| compound | symmetry | method | remark | result |
|---|---|---|---|---|
| SmMn4Co8 | I4/mmm | DFT-r2SCAN | - | states at the Fermi level per eV per atom of its element (Sm 5d) 0.23; states at the Fermi level per eV per atom of its element (Mn 3d) 0.41; states at the Fermi level per eV per atom of its element (Co 3d) 0.52 |
| tetragonal La2Pd3AgAs4 | No. 115 | DFT-r2SCAN | - | field gradient Vzz (La) 1.00 ×10²¹ V/m²; field gradient's asymmetry (La) 0.16; quadrupole coupling size (La) 4.97 MHz; highest NQR line (La) 1.06 MHz; field gradient Vzz (Ag) 0.85 ×10²¹ V/m²; field gradient's asymmetry (Ag) 0.00 |
| orthorhombic BaB5O7F3 | No. 36 | DFT-r2SCAN | - | computed least direct gap 7.28 eV |
| tetragonal CaRh2P2 | No. 139 | DFT-r2SCAN | - | permittivity at 633 nm (ε1) -0.51; permittivity at 633 nm (ε2) 18 |
| Ca3Mg3InGa2 | P-62m | DFT-r2SCAN | - | colour CIELAB (L*) 82; colour CIELAB (a*) 4; colour CIELAB (b*) -1; colour CIELAB (C*) 4 |
| tetragonal Ti2Co2IrPtAl2 | No. 115 | DFT-r2SCAN | - | log moment slope with log volume 0.75; hydrostatic bulk modulus 199 GPa |
| tetragonal BaSc2Sn2O | No. 123 | DFT-r2SCAN | - | states at the Fermi level 0.31 per eV per atom |
| orthorhombic LaYPdPt | No. 38 | DFT-r2SCAN | - | states at the Fermi level per eV per atom of its element (La 5d) 0.79; states at the Fermi level per eV per atom of its element (La 4f) 0.087; states at the Fermi level per eV per atom of its element (Y 4d) 0.78; states at the Fermi level per eV per atom of its element (Pd 4d) 0.085; states at the Fermi level per eV per atom of its element (Pt 5d) 0.13 |
| PdS2O6F2 | P-3 | r²SCAN+rVV10 | - | electrons per atom (filled shells, F 2p) 5.4; band centre from the valence band top (filled shells, F 2p) -5.87 eV |
| tetragonal MoIrZn | No. 99 | DFT-r2SCAN | - | reflectance (450 nm) 61 %; reflectance (550 nm) 60 %; reflectance (633 nm) 58 %; reflectance (650 nm) 58 % |
| tetragonal ErPt2Si2 | No. 129 | DFT-r2SCAN | - | volume 16.9 Å³ per atom |
| rhombohedral Cs2Rb2HgSb2 | No. 166 | r²SCAN+rVV10 | - | computed least direct gap 1.18 eV; computed band gap with spin-orbit coupling 1.00 eV |
| orthorhombic MoNi2B4 | No. 71 | DFT-r2SCAN | - | resistivity times mean free path along worst axis 20.0 ×10⁻¹⁶ Ω m² |
| trigonal K3AgHg2F9 | No. 164 | DFT-r2SCAN | - | sizes of spin moments (with spin-orbit coupling, Ag) 0.46 μB |
| monoclinic Ca3Ti5O12 | No. 15 | r²SCAN+U shifted to the HSE06 gap | - | refractive index at 589 nm (at 55° from a) 2.13; refractive index at 589 nm (at 20° from c) 2.17; refractive index at 589 nm (along b) 2.17 |
| TaNi2Pt8 | C2/m | DFT-r2SCAN | - | states at the Fermi level per eV per atom of its element (Ta 5d) 0.62; states at the Fermi level per eV per atom of its element (Ni 3d) 1.31; states at the Fermi level per eV per atom of its element (Pt 5d) 0.73 |
| orthorhombic CsHgNpS3 | No. 63 | r²SCAN+rVV10 | - | electron effective mass 0.38 electron masses |
| orthorhombic Au4Sn3Bi | No. 65 | DFT-r2SCAN | - | states at the Fermi level per eV per atom of its element (Au 5d) 0.095; states at the Fermi level per eV per atom of its element (Sn 5s) 0.067; states at the Fermi level per eV per atom of its element (Sn 5p) 0.60; states at the Fermi level per eV per atom of its element (Bi 6s) 0.021; states at the Fermi level per eV per atom of its element (Bi 6p) 0.70 |
| hexagonal Hf3NiIr2Al3 | No. 189 | DFT-r2SCAN | metallic, and in good metals electrons carry most of the heat | bulk over shear modulus 2.21; longitudinal sound speed 4.87 km/s; transverse sound speed 2.59 km/s; mean sound speed 2.89 km/s; Debye temperature 339 K; minimum lattice thermal conductivity 0.86 W/(m K) |
| tetragonal SrPdCuSbAs | No. 129 | DFT-r2SCAN | - | density 7.08 g/cm³ |
| La5Mo2O12 | P1 | r²SCAN+U | - | shear modulus 50.8 GPa; Young's modulus 135 GPa; Poisson ratio 0.33; density 6.07 g/cm³; hydrostatic bulk modulus 135 GPa; universal anisotropy index 0.16 |
| orthorhombic LiUSn2S5 | No. 36 | r²SCAN+rVV10 shifted to the HSE06 gap | - | computed onset above band gap 0.34 eV; onset of direct absorption at 10 per μm 2.30 eV; direct absorption at 589 nm 8.6 per μm; efficiency of an ideal solar cell 0.5 μm thick by direct absorption 21.6 % |
| Nb5Ge3C | P63/mcm | DFT-r2SCAN | - | reflectance (450 nm) 47 %; reflectance (550 nm) 52 %; reflectance (633 nm) 56 %; reflectance (650 nm) 56 % |
| orthorhombic CaFe6Ge6 | No. 71 | DFT-r2SCAN | - | formation energy -0.15 eV per atom |